Simulation summary

r2SCAN+U predicts that Cs$_3$Mo$_2$O$_8$ (C2/m, #12) (remark: the magnetic order is undecided) has a magnetic moment per atom of 0.08 μ_B/atom. DFT (r2SCAN) predicts that Sr3As2O6 (R-3m) has a ρ of 4.84 g/cm³, a decomposition energy (negative if stable) of 0 meV/atom and an energy of cohesion of 5.00 eV/atom.